Al2Ni3Mg [P4/mmm, no. 123] | DFT (r2SCAN) | Fermi-level DOS projected onto Ni 3d orbitals (per eV per Ni atom) 0.57 | Fermi-level DOS projected onto Al 3p orbitals (per eV per Al atom) 0.27
Cu2Te3 [C2/m] | r²SCAN+rVV10 | Fermi-level DOS projected onto Cu 3d orbitals (per eV per Cu atom) 0.16 | Fermi-level DOS projected onto Te 5s orbitals (per eV per Te atom) 0.017 | Fermi-level DOS projected onto Te 5p orbitals (per eV per Te atom) 0.46
ZrMnB4 [Pbam] | DFT (r2SCAN) | Fermi-level DOS projected onto Zr 4d orbitals (per eV per Zr atom) 0.31 | Fermi-level DOS projected onto Mn 3d orbitals (per eV per Mn atom) 0.82 | Fermi-level DOS projected onto B 2p orbitals (per eV per B atom) 0.078
Ni8FeB2 [C2/m, no. 12] | DFT (r2SCAN) | Fermi-level DOS projected onto Fe 3d orbitals (per eV per Fe atom) 0.35 | Fermi-level DOS projected onto Ni 3d orbitals (per eV per Ni atom) 0.78 | Fermi-level DOS projected onto B 2p orbitals (per eV per B atom) 0.16
Zr6C5 [P3112] | DFT (r2SCAN) | Fermi-level DOS projected onto Zr 4d orbitals (per eV per Zr atom) 0.35 | Fermi-level DOS projected onto C 2p orbitals (per eV per C atom) 0.097
Bi6Au2PtRh [P2_1/c, no. 14] | r²SCAN+rVV10 | Fermi-level DOS projected onto Rh 4d orbitals (per eV per Rh atom) 0.60 | Fermi-level DOS projected onto Pt 5d orbitals (per eV per Pt atom) 0.26 | Fermi-level DOS projected onto Au 5d orbitals (per eV per Au atom) 0.12 | Fermi-level DOS projected onto Bi 6s orbitals (per eV per Bi atom) 0.051 | Fermi-level DOS projected onto Bi 6p orbitals (per eV per Bi atom) 0.49
Ga2Rh4MnCr [P4/mmm, no. 123] | DFT (r2SCAN) | Fermi-level DOS projected onto Cr 3d orbitals (per eV per Cr atom) 0.77 | Fermi-level DOS projected onto Mn 3d orbitals (per eV per Mn atom) 0.14 | Fermi-level DOS projected onto Rh 4d orbitals (per eV per Rh atom) 0.47 | Fermi-level DOS projected onto Ga 4s orbitals (per eV per Ga atom) 0.010 | Fermi-level DOS projected onto Ga 4p orbitals (per eV per Ga atom) 0.090
ScMgZr4 [P21/m] | DFT (r2SCAN) | Fermi-level DOS projected onto Sc 3d orbitals (per eV per Sc atom) 0.93 | Fermi-level DOS projected onto Zr 4d orbitals (per eV per Zr atom) 1.35